Simulation summary

MoMn2Ga in #123, (110) facet, 4.2-Å-thick slab
functional: DFT (r2SCAN)
remark: doubtful
work function φ: 4.66 eV

Bi in P63/mmc, (0001) surface, 10.4 Å film
functional: PBEsol+D3(BJ)
work function φ: 3.84 eV
lab value: Bi (R-3m): work function 4.4 eV (average over several experimental determinations)

Sr3Pd2Sn3 in #12, (010) facet, 11.7-Å-thick slab
functional: DFT (r2SCAN)
work function φ: 3.64 eV

HfNi8 in #139, (100) facet, 7.6-Å-thick slab
functional: DFT (PBEsol)
work function φ: 4.77 eV

NbNiSi in P4/nmm, (100) surface, 8.8 Å film
functional: DFT-LDA
work function φ: 4.60 eV

nickel disulfide (NiS2) in #58, (100) facet, 18.1-Å-thick slab
functional: DFT (PBEsol)
work function φ: 5.15 eV

PdNi3 in #123, (110) facet, 3.6-Å-thick slab
functional: mBEEF
work function φ: 4.87 eV

Hf4SbAsP2 in P-6m2, (11-20) surface, 7.4 Å film
functional: rev-vdW-DF2
work function φ: 4.32 eV